formula & symmetry & method & net moment [μB per atom] \\
\hline
Mo$_{2}$CrB$_{2}$ & P4/mbm & r2SCAN & 0.0 \\
Ag$_{3}$TeSe$_{4}$ & Cmmm & PBEsol & 0.0 \\